crystal & space group & method & result \\
\hline
Ta5Nb2 & #139 & r2SCAN meta-GGA & position of the reflectivity dip 560 nm; reflectivity at the dip 41 % \\
Zr3PdZn3 & #44 & r2SCAN meta-GGA & number of electrons in occupied 4d states per Zr atom 3.3; band center ε_4d − EF of occupied Zr states -1.68 eV; number of electrons in occupied 4d states per Pd atom 9.3; band center ε_4d − EF of occupied Pd states -3.56 eV; number of electrons in occupied 3d states per Zn atom 9.9; band center ε_3d − EF of occupied Zn states -7.26 eV \\
Na3B20 & #65 & r2SCAN meta-GGA & unscreened Drude ħω_p 3.02 eV; unscreened plasma energy (minimum over polarisation directions) 2.15 eV; lowest plasmon energy 1.70 eV; width Δ(ħω) of the transparency band above the plasmon 1.51 eV; αs (opaque sample) 70 %; T_lum (film thickness 10 nm) 91 % \\
LiBi(CO3)2 & #148 & r2SCAN meta-GGA & absolute value of the nuclear quadrupole coupling constant of bismuth 51.2 MHz; highest nuclear quadrupole resonance frequency of bismuth 8.53 MHz; principal EFG component Vzz at the C site 3.91 ×10²¹ V/m²; EFG asymmetry parameter η at the C site 0.00; principal EFG component Vzz at the O site 11.5 ×10²¹ V/m²; EFG asymmetry parameter η at the O site 0.90 \\
Pt3CuZn2 & P4/mmm & r2SCAN meta-GGA & first-neighbor distance r(Pt–Cu) 2.63 Å; first-neighbor distance r(Pt–Zn) 2.64 Å \\
Cu4AuSi & Imma & r2SCAN meta-GGA & Fermi-level DOS projected onto Cu 3d orbitals (per eV per Cu atom) 0.10; Fermi-level DOS projected onto Au 5d orbitals (per eV per Au atom) 0.087; Fermi-level DOS projected onto Si 3p orbitals (per eV per Si atom) 0.37 \\
ordered PdIn0.5Ga0.5 & #194 & r2SCAN meta-GGA & C11 199 GPa; C12 108 GPa; C13 107 GPa; C33 137 GPa; C44 62.0 GPa \\
In2GeS4 & #62 & r2SCAN meta-GGA & C44 25.9 GPa; C55 17.8 GPa; C66 21.9 GPa \\
Ca3Ag4Si2 & #12 & r2SCAN meta-GGA & unscreened Drude ħω_p 3.37 eV; unscreened plasma energy (minimum over polarisation directions) 2.21 eV; lowest plasmon energy 11.48 eV; −ε1/ε2 at 633 nm 0.19; αs (opaque sample) 41 %; T_lum (film thickness 10 nm) 28 % \\
Sc4CuC2Bi & #187 & r2SCAN meta-GGA & ρ × λ (worst axis) 253 ×10⁻¹⁶ Ω m²; spin polarisation of the current -2 % \\
SbP2O7 & #4 & r2SCAN meta-GGA & net magnetic moment μ 0.0 μ_B/atom \\
PrNi4B & #191 & r2SCAN meta-GGA & ρ × λ (worst axis) 29.3 ×10⁻¹⁶ Ω m² \\
SrMg2Ag4 & #139 & r2SCAN meta-GGA & CIE L* 90; a* value 0.00; b* 7; C*ab 7 \\
Hg2SbF5 & #1 & r2SCAN+rVV10 shifted to the HSE06 gap & calculated absorption onset relative to the band gap 0.04 eV; photon energy at which the direct absorption coefficient reaches 10 μm⁻¹ 3.33 eV; α at 589 nm (direct transitions only) 0.00 per μm; ideal solar conversion efficiency of a 0.5 micron thick PV cell without phonon-assisted absorption 3.0 % \\
MgPd6Ga5 & #65 & r2SCAN meta-GGA & volume 15 Å³/atom \\
V9Fe3Ga4 & Pm & r2SCAN meta-GGA & mean atoms-in-molecules (AIM) basin volume for V 11.5 Å³; mean atoms-in-molecules (AIM) basin volume for Fe 13.9 Å³; mean atoms-in-molecules (AIM) basin volume for Ga 15.6 Å³ \\
NaCuZr2F11 & #2 & r2SCAN+U & volume 14 Å³/atom \\
LiSrBS3 & Pnma & r2SCAN meta-GGA & number of electrons in occupied 2p states per B atom 2.4; number of electrons in occupied 3p states per S atom 4.9; centre of gravity of the occupied S 3p states with respect to the top of the valence band -2.09 eV \\
MgPd5Pt6 & #71 & r2SCAN meta-GGA & ρ × λ (worst axis) 9.68 ×10⁻¹⁶ Ω m² \\
Ru2AlSi & #123 & r2SCAN meta-GGA & absolute value of the nuclear quadrupole coupling constant of aluminum 2.30 MHz; highest nuclear quadrupole resonance frequency of aluminum 0.691 MHz; principal EFG component Vzz at the Si site -0.66 ×10²¹ V/m²; EFG asymmetry parameter η at the Si site 0.00 \\
Pt5GeSi & #123 & r2SCAN meta-GGA & first-neighbor distance r(Pt–Si) 2.44 Å; first-neighbor distance r(Pt–Ge) 2.77 Å \\
ZrPd5Au6 & #65 & r2SCAN meta-GGA & mean atoms-in-molecules (AIM) charge on Zr 1.92 e; mean atoms-in-molecules (AIM) charge on Pd -0.06 e; mean atoms-in-molecules (AIM) charge on Au -0.27 e \\
Ba2GdNbO6 & I4/m & r2SCAN shifted to the HSE06 gap & refractive index for 589 nm light polarised normal to the c axis 2.11; refractive index nc at 589 nm 2.12 \\
Y3UO7 & #63 & r2SCAN+U & number of electrons in occupied 4d states per Y atom 1.1; centre of gravity of the occupied Y 4d states with respect to the top of the valence band -3.42 eV; number of electrons in occupied 6d states per U atom 1.6; centre of gravity of the occupied U 6d states with respect to the top of the valence band -4.67 eV; number of electrons in occupied 5f states per U atom 2.6; centre of gravity of the occupied U 5f states with respect to the top of the valence band -1.85 eV \\